amorphous In-Ga-Zn oxide (In:Ga:Zn = 5:1:6), Zn atom (bonded to 4 O; 3.61 Å from the defect) at an O vacancy (charge +2; the missing O was bonded to 2 In and 2 Zn; nearest metals In at 2.5 Å, Zn at 2.6 Å, Zn at 2.6 Å, Zn at 2.6 Å and In at 2.7 Å); DFT-r2SCAN (remark: not checked against measurements; a learned potential made the glass; without the cell's charged background, about 0.2 eV higher per unit of positive charge; with the core hole its sign may differ); initial-state zinc 1s core-electron binding energy minus its mean value in the film without defects: -0.01 eV; initial-state chemical shift of the Zn 1s XPS binding energy from the same atom's defect-free value: 0.16 eV
non-crystalline In–Ga–Zn oxide with [In]:[Ga]:[Zn] = 4:2:3, Zn atom (bonded to 3 O; 3.78 Å from the defect) at an O vacancy (charge 0; the missing O was bonded to 2 In and 2 Zn; nearest metals In at 2.1 Å, Zn at 2.1 Å, Zn at 2.6 Å, In at 3.2 Å and In at 3.5 Å); DFT-r2SCAN (remark: not checked against measurements; a learned potential made the glass; it may ionize in a larger cell; includes a lasting rearrangement of the glass; with the core hole its sign may differ); initial-state zinc 1s core-electron binding energy minus its mean value in the film without defects: 0.43 eV; initial-state chemical shift of the Zn 1s XPS binding energy from the same atom's defect-free value: -0.10 eV
amorphous InGaZnO4, Zn atom (bonded to 5 O; 2.70 Å from the defect) at interstitial H (charge +1; as a hydroxyl; nearest metals Ga at 2.4 Å, Zn at 2.5 Å, Zn at 2.7 Å, Zn at 2.8 Å and Ga at 2.9 Å); DFT-r2SCAN (remark: not checked against measurements; a learned potential made the glass; includes a lasting rearrangement of the glass; without the cell's charged background, about 0.2 eV higher per unit of positive charge; with the core hole its sign may differ); initial-state zinc 1s core-electron binding energy minus its mean value in the film without defects: -0.26 eV; initial-state chemical shift of the Zn 1s XPS binding energy from the same atom's defect-free value: 0.28 eV
amorphous Ga-Zn oxide (Ga:Zn = 1:5), Zn atom (with a share of the trapped electrons; neighbours O at 1.96 and 2.05 Å; nearest metal Zn at 2.41 Å; 4.02 Å from the defect) at interstitial H (charge -1; as a hydroxyl; nearest metals Zn at 2.4 Å, Zn at 2.4 Å, Zn at 2.6 Å, Zn at 2.6 Å and Zn at 2.7 Å); DFT-r2SCAN (remark: not checked against measurements; a learned potential made the glass; metals trap two of the electrons, and in HSE06 such forms are almost never as stable as charge +1; includes a lasting rearrangement of the glass; without the cell's charged background, about 0.2 eV higher per unit of positive charge; with the core hole its sign may differ); initial-state zinc 1s core-electron binding energy minus its mean value in the film without defects: 0.84 eV; initial-state chemical shift of the Zn 1s XPS binding energy from the same atom's defect-free value: 0.68 eV